First-principles data

With transition-state theory on ωB97M-V, we obtain for the gas-phase reaction TaHI4 → TaI3 + HI (remark: not checked against measurements; spin-contaminated; the products need a change of spin) a log10 of the high-pressure rate constant in s⁻¹ (200 °C) of -10.1, a log10 of the high-pressure rate constant in s⁻¹ (300 °C) of -6.0 and a log10 of the high-pressure rate constant in s⁻¹ (400 °C) of -3.0. Calculations on the gas-phase reaction Si(NMe2)3(NEt2) → Si(NHEt)(NMe2)3 + C2H4 with transition-state theory on PBE0-D3(BJ) (remark: not checked against measurements) yield a log10 of the high-pressure rate constant in s⁻¹ (200 °C) of -18.3, a log10 of the high-pressure rate constant in s⁻¹ (300 °C) of -12.8 and a log10 of the high-pressure rate constant in s⁻¹ (400 °C) of -8.9.